formula & symmetry & system & method & remark & surface energy [J/m²] \\
\hline
Cs2W3O8F4(001) surface & C2 & - & r2SCAN+rVV10 & - & 0.2 \\
LiSc3Rh8Ga4(100) surface & Pm-3m & - & r2SCAN & - & 2.1 \\
Rh4GeB(114) surface & Pnma & - & r2SCAN & - & 1.8 \\
Ta10Ni2Rh3(100) surface & Pnnm & treated as non-magnetic & r2SCAN & - & 2.8 \\
RhIrSb(001) surface & Pnma & - & r2SCAN & - & 1.2 \\
Pt2Cu(001) surface & C2/m & - & r2SCAN+rVV10 & - & 2.1 \\
CaGeO3 & I41/a & (100) surface & r2SCAN & - & 2.1 \\
Sr16Bi8Sc6InRhO48 & P-1 & (010) surface & r2SCAN & may be polar & 1.2 \\
Ta3O6N(001) surface & Cm & - & r2SCAN & - & 1.0 \\
SrLa2Ga2O7 & Ama2 & (106) surface & r2SCAN & - & 1.3 \\
Sc2Si3S & Cmcm & (010) surface & r2SCAN & - & 0.5 \\
BaCa2Zn3Te2O12(001) surface & I41/acd & - & r2SCAN & may be polar & 1.2 \\
Cs3NaCu2Te2S(110) surface & Cmcm & - & r2SCAN & - & 0.1 \\
Zn8Al8BiAs7S8(001) surface & Cm & - & r2SCAN & may be polar & 0.6 \\
Ti4P3 & I-43d & (411) surface & r2SCAN & - & 1.7 \\
Fe3PtB(211) surface & Pm-3m & - & r2SCAN & - & 1.5 \\